Calculated properties

rev-vdW-DF2 predicts that an interstitial N atom beneath the Mo(100) surface (the most weakly bound atom of an adsorbed layer of 10.1 N atoms/nm² (8 per cell), with the others left on the surface, most stable site 2.15 to 4.3 Å deep) has a largest displacement of a host atom (in the cell, from all its N atoms together) of 0.80 Å and a strain energy of the host lattice (in the cell, from all its N atoms together) of 4.18 eV.